| Compound | Symmetry | Case | Method | Remark | Result |
|---|---|---|---|---|---|
| ferroelectric orthorhombic HfO2 | - | defect pair of an Y atom occupying a Hf lattice site and a F atom occupying an O lattice site (Y_Hf–F_O), charge +1, spin 1/2, on the O site with 3 Hf at a mean 2.10 Å, about C1 symmetry, nucleus: F with 2 Hf at 2.18 to 2.23 Å, 1 Y at 2.20 Å and 1 O at 2.40 Å, part of the defect, 3.16 Å from the atom with the most spin | r2SCAN on HSE06 geometries | the electron may be partly the host's own | net spin on the atom (in its Voronoi cell) -0.001 electrons |
| HfZrO4 | Pc | Al on Zr's site next to W on Hf's site, polar orthorhombic phase, Hf and Zr in alternate (001) planes, charge 0, spin 1/2, about C1 symmetry, nucleus: Hf with 7 O at 2.03 to 2.35 Å, 3.51 Å from the atom with the most spin | PBEsol on HSE06 geometries | - | net spin on the atom (in its Voronoi cell) 0.004 electrons |
| α-Al2O3 | - | defect pair of a vacancy on the O sublattice and a Hf atom occupying an Al lattice site (V_O–Hf_Al), charge -1, spin 1, about C1 symmetry, nucleus: Hf with 5 O at 2.09 to 2.40 Å, part of the defect and with the most spin | r2SCAN on HSE06 geometries | the ground state is unsure | net spin on the atom (in its Voronoi cell) 0.967 electrons |
| 4H-SiC | - | defect pair of a Ga atom occupying a Si lattice site and a F atom occupying a C lattice site (Ga_Si–F_C), 4H polytype, charge +1, spin 1/2, on the hexagonal site of Si and the quasi-cubic site of C, about C1 symmetry, nucleus: Si with 4 C at 1.88 to 1.89 Å, 2.91 Å from the atom with the most spin | DD-PBE0 on HSE06 geometries | this charge is never the stable one | net spin on the atom (in its Voronoi cell) 0.021 electrons |
| diamond cubic Si | - | defect pair of substitutional Te and substitutional In (Te_Si–In_Si), charge 0, spin 1/2, about C3v symmetry, nucleus: Si with 4 Si at 2.36 Å, 4.27 Å from the atom with the most spin, mean of 3 alike | r2SCAN on HSE06 geometries | the cell is far too small for this state | net spin on the atom (in its Voronoi cell) 0.003 electrons |
| rutile TiO2 | No. 136 | Fe atom occupying a Ti lattice site (Fe_Ti), charge -1, spin 5/2, about D2h symmetry, nucleus: Fe with 6 O at 2.00 to 2.02 Å, part of the defect and with the most spin | HSE06 | - | net spin on the atom (in its Voronoi cell) 4.290 electrons; net s spin on the atom (in its PAW sphere) 0.013 electrons; net p spin on the atom (in its PAW sphere) 0.017 electrons; net d spin on the atom (in its PAW sphere) 4.226 electrons |
| cubic GaP | - | Sn atom occupying a P lattice site (Sn_P), charge +1, spin 1, about C3v symmetry, nucleus: P with 4 Ga at 2.32 to 2.37 Å, 3.99 Å from the atom with the most spin, mean of 3 alike | r2SCAN on HSE06 geometries | the ground state is unsure | net spin on the atom (in its Voronoi cell) 0.025 electrons |
| hexagonal La2O3 | No. 164 | Mn atom occupying a La lattice site (Mn_La), charge -1, spin 5/2, about C3v symmetry, nucleus: Mn with 4 O at 2.08 to 2.15 Å, part of the defect and with the most spin | DD-PBE0 on HSE06 geometries | - | net spin on the atom (in its Voronoi cell) 4.651 electrons |
| tetragonal HfSiO4 | No. 141 | defect pair of a Si antisite on the Hf site and a B atom occupying a Si lattice site (Si_Hf–B_Si), charge -2, spin 1/2, about Cs symmetry, nucleus: Hf with 8 O at 2.10 to 2.32 Å, 3.34 Å from the atom with the most spin, mean of 2 alike | PBEsol on HSE06 geometries | - | net spin on the atom (in its Voronoi cell) 0.004 electrons |
| wurtzite GaN | P63mc | interstitial Rh, charge +2, spin 1/2, about Cs symmetry, nucleus: Rh with 6 N at 2.15 to 2.41 Å and 6 Ga at 2.29 to 2.72 Å, part of the defect and with the most spin | HSE06 | - | net spin on the atom (in its Voronoi cell) 0.667 electrons; net s spin on the atom (in its PAW sphere) 0.003 electrons; net p spin on the atom (in its PAW sphere) -0.002 electrons; net d spin on the atom (in its PAW sphere) 0.662 electrons |
| wurtzite ZnO | No. 186 | Cr atom occupying a Zn lattice site (Cr_Zn), charge +1, spin 3/2, about Cs symmetry, nucleus: Cr with 4 O at 1.88 to 1.92 Å, part of the defect and with the most spin | DD-PBE0 on HSE06 geometries | - | net spin on the atom (in its Voronoi cell) 2.774 electrons |
| alpha-quartz SiO2 | No. 154 | defect pair of Na in an interstitial position and an Al atom occupying a Si lattice site (Na_i–Al_Si), charge +1, spin 1/2, about C1 symmetry, nucleus: Si with 4 O at 1.60 to 1.62 Å, 3.57 Å from the atom with the most spin | r2SCAN on HSE06 geometries | HSE06, which gave the structure, may spread the hole too far | net spin on the atom (in its Voronoi cell) -0.002 electrons |
| bixbyite Y2O3 | - | defect pair of H in an interstitial position and a Hf atom occupying an Y lattice site (H_i–Hf_Y), charge -1, spin 1/2, on the Y site with 6 O at a mean 2.28 Å, about C1 symmetry, nucleus: Y with 6 O at 2.25 to 2.38 Å, 3.8 Å from the atom with the most spin | HSE06 | - | net spin on the atom (in its Voronoi cell) 0.161 electrons; net s spin on the atom (in its PAW sphere) 0.008 electrons; net p spin on the atom (in its PAW sphere) 0.025 electrons; net d spin on the atom (in its PAW sphere) 0.073 electrons; net f spin on the atom (in its PAW sphere) 0.004 electrons |